Calculated properties

We ran DFT (PBEsol) on RhSn (space group P6<sub>3</sub>/mmc) (constrained to the RhBi lattice) and found that its mean distance to the nearest neighbour is 2.761 Å and its mean distance from the Sn site to its 6 nearest neighbours is 2.761 Å. When Y3ZrSn2 (space group P-4m2) (on the lattice of Sc3ZrSn2) is calculated with DFT (r2SCAN), the mean distance to the nearest neighbour is 2.984 Å and the mean distance from the Y site to its first shell of neighbours is 3.200 Å.